DFT results

Q: What does PET-OMat-S (machine-learned potential) give for TiOsP (P-62m) (-1% biaxial strain parallel to (10-10))?
A: The strain-induced change in total energy is 3.693 meV/atom and the mean biaxial stress (tension positive) is -4.221 GPa.

Q: What does optB88-vdW give for Au3Ag4In5 (Cm) (-1.5% biaxial strain in the (010) plane) (remark: doubtful)?
A: The strain-induced change in total energy is 3.451 meV/atom.

Q: What does PET-MAD-S 1.6+D3(BJ) (machine-learned potential) give for In2PAs (P-4m2) (+0.8% biaxial strain in the (110) plane)?
A: The strain-induced change in total energy is 0.726 meV/atom and the mean biaxial stress (tension positive) is 0.555 GPa.

Q: What does PET-OMat-S (machine-learned potential) give for SnGe2Si3N8 (C2/m) (uniaxial [100] strain of +3.6%, laterally clamped)?
A: The strain-induced change in total energy is 18.94 meV/atom and the uniaxial tensile stress (negative in compression) is 16.25 GPa.